{"formula": "KTlF3", "sg": "P-1, triclinic", "xc": "HSE06", "calculated least direct gap [eV]": 4.21, "calculated band gap with spin-orbit coupling [eV]": 3.77, "calculated least direct gap with spin-orbit coupling [eV]": 4.19}
{"formula": "Ba3PtO5", "sg": "P4/mbm, tetragonal", "xc": "HSE06", "calculated least direct gap [eV]": 0.26}